Simulation summary

RPBE on r²SCAN geometries predicts that In at a substitutional site in zirconium [P6_3/mmc] (remark: not checked against measurements) has an In defect formation energy (reference: elemental bulk In) of -0.59 eV.
PBEsol on r²SCAN+rVV10 geometries predicts that a free-standing (111) film of 6 cation layers cut from polar orthorhombic (Pca21) HfO2 (polar axis c, with 1 × (OH⁻ added on the positive face and H⁺ added on the negative face), doped with 2 N for O and 1 O vacancy per 45 Å² cell, dopants in the outermost cation layer at the polarization's negative face) (remark: the same calculation in r2SCAN+rVV10 missed its lab check; includes a lasting rearrangement of the host; the doped film is only metastable with the dopants in the middle) has a dopant segregation energy ΔE_seg from the middle of the film (negative when favoured) of -0.682 eV per N.
HSE06 on r²SCAN geometries gives an O atom (bonded to 2 In and 2 Ga; 3.95 Å from the defect) at an O vacancy (charge 0; the missing O was bonded to 2 In and 2 Ga; nearest metals In at 1.8 Å, Ga at 2.1 Å, Ga at 2.1 Å, In at 2.6 Å and Ga at 3.3 Å) in amorphous In-Ga oxide (In:Ga = 1:2) (remark: such values missed their lab check; a learned potential made the glass) an oxygen-17 quadrupolar coupling C_Q of -1.70 MHz.
one-shot HSE06 on r²SCAN+rVV10 orbitals and geometries gives a free-standing (001) film of 6 cation layers cut from polar orthorhombic (Pca21) HfO2 (polar axis c, 1×2 cell, with 2 × (OH⁻ added on the positive face and H⁺ added on the negative face), doped with 1 Mg for Hf and 1 O vacancy per 52 Å² cell, dopants in the middle layers) (remark: not checked against measurements; the doped film is only metastable; includes a lasting rearrangement of the host; sensitive to the arrangement of H; the k-mesh can miss a band edge) an ionisation energy at the polarisation's negative face of 7.66 eV, an electron affinity (positive polarization face) of 1.99 eV and an electron affinity E_vac − E_C on the side with negative bound polarization charge of 2.23 eV.
HSE06 at r²SCAN's lattice gives the O-H pair (O(i)–H(i)) in cubic yttrium oxide [Ia-3] (charge -1, C1 symmetry, local vibrational mode: the 3rd highest of 5, a bend or wag of H across its bond to O) a wave number within the harmonic approximation of 794 cm^-1.
DFT (r2SCAN) predicts that the Y-C pair (Y(Zr)–C(O)) in ordered Hf0.5Zr0.5O2 [Pc] (polar orthorhombic, layer-by-layer Hf/Zr ordering on (001), defect charge -1, O site (nearest neighbors: 2 Hf at 2.13–2.25 Å, 2 Zr at 2.13–2.26 Å)) has a net atomic charge from Bader analysis for one O atom 2.3 Å from the center of the defect of -1.34 e, a net atomic charge from Bader analysis for one O atom 2.4 Å from the center of the defect of -1.34 e, a net atomic charge from Bader analysis for one Hf atom 2.6 Å from the center of the defect of 2.49 e, a net atomic charge from Bader analysis for one Zr atom 2.6 Å from the center of the defect of 2.50 e, a net atomic charge from Bader analysis for one O atom 2.6 Å from the center of the defect of -1.33 e and a net atomic charge from Bader analysis for one O atom 2.7 Å from the center of the defect of -1.19 e.
HSE06 (partly with r²SCAN force constants) + T-matrix and Boltzmann transport gives a Ga atom occupying a Si lattice site in beta-silicon nitride (defect conc. 1E20/cm³, zero charge, 1 unpaired e⁻, directional avg.) (remark: the same calculation in r2SCAN missed its lab check; leaves out scattering by the defect's spin or reorientation; may not be converged in the phonon mesh; this method makes the pure crystal's conductivity far too high) an additional thermal resistivity at 300 K of 7.5 m K/kW.
HISS gives an N dangling bond (backed by two Si and one Ga) near the interface of Si3N4 on the polar faces of Al0.25Ga0.75N (1.3 Å into the amorphous Si3N4 from interface 1, the metal face, (0001), of Al0.25Ga0.75N against Si3N4) (remark: one site in one model; the carrier is trapped on other atoms nearby; the same calculation in HSE06 missed its lab check) a (0/-1) charge transition level above the VBM of Al0.25Ga0.75N of 1.70 eV.
transition-state theory with Eckart tunneling on ωB97M-V//ωB97X-D3(BJ) (ωB97X-V for some structures) predicts that the vapor-phase conversion of MoF5 and SiH(CH3)3 into MoHF4 and SiF(CH3)3 by exchange of ligands (remark: not checked against measurements) has a log10 of the high-pressure-limit rate constant (cm³ molecule⁻¹ s⁻¹) at 100 °C of -16.8, a log10 of the high-pressure-limit rate constant (cm³ molecule⁻¹ s⁻¹) at 200 °C of -16.5, a log10 of the high-pressure-limit rate constant (cm³ molecule⁻¹ s⁻¹) at 300 °C of -16.2 and a log10 of the high-pressure-limit rate constant (cm³ molecule⁻¹ s⁻¹) at 400 °C of -16.0.
HSE06 on r²SCAN geometries predicts that an In atom (bonded to 5 O and 1 H; to 5 O without the defect; 2.26 Å from the defect) at an O vacancy holding one H (charge +1; as H on metal; the missing O was bonded to 1 In and 2 Ga; nearest metals Ga at 1.8 Å, In at 2.3 Å, Ga at 3.0 Å, Ga at 3.6 Å and Ga at 3.7 Å) in a-InGaO (In:Ga = 1:5) (remark: such values missed their lab check, which had only other elements; a learned potential made the glass; includes a lasting rearrangement of the glass) has a quadrupole coupling constant C_Q of ¹¹⁵In of -316 MHz.
LAK on r²SCAN geometries gives an O atom (bonded to 2 In and 2 Zn; 3.55 Å from the defect) at interstitial H (charge -1; as a hydroxyl; nearest metals In at 2.7 Å, Zn at 2.7 Å, Ga at 2.8 Å, Zn at 2.8 Å and Zn at 3.3 Å) in amorphous InGaZnO_x (In/Ga/Zn molar ratio 5/1/6) (remark: such values missed their lab check; a learned potential made the glass; it may ionize in a larger cell; metals trap two of the electrons, and in HSE06 such forms are almost never as stable as charge +1) an oxygen-17 quadrupolar coupling C_Q of -1.98 MHz.
r²SCAN molecular dynamics gives the recoil ejection of Si from the surface of HCl-modified H-Si(111) (originally one H on each top Si, 2.6 HCl/nm² added) (kick along the outward normal to the Si atom and not to its ligands, which has 1 Si-Si and 3 Si-Cl bonds to the surface or its ligands and lies 0.82 Å below the highest atom, 1.15 nm² cell at 0 K, one trajectory after a recoil of 4.707 eV, the departing fragment being the kicked atoms with any ligands that hung on them, less any that have broken away) a kinetic energy of the leaving fragment in the normal direction, t = 49.21 fs of 0.68 eV.